Computed values

Within DD-PBE0 on HSE06 geometries, the complex formed by magnesium on the hafnium site and a vacancy on the oxygen sublattice in ordered Hf₀.₅Zr₀.₅O₂ in Pc (polar orthorhombic phase, Hf and Zr in alternate (001) planes, charge -1, spin 1/2, on the O site with 2 Hf and 1 Zr at a mean 2.11 Å, about C1 symmetry, nucleus: Zr with 6 O at 2.02 to 2.23 Å, with the most spin) (remark: the isotropic part lacks core polarization) is found to have an anisotropic component (A∥ − A_iso)/2 of the ⁹¹Zr hyperfine tensor of -12.0 MHz. Technetium on the zirconium site in monoclinic zirconium oxide in P2₁/c (charge -3, spin 1, about C1 symmetry, nucleus: Zr with 7 O at 2.05 to 2.29 Å, 3.19 Å from the atom with the most spin) was studied in HSE (remark: hardly checked against measurements for such a metal; this charge is never the stable one; the ground state is unsure; the isotropic part lacks core polarization), where its anisotropic component (A∥ − A_iso)/2 of the ⁹¹Zr hyperfine tensor equals 0.35 MHz.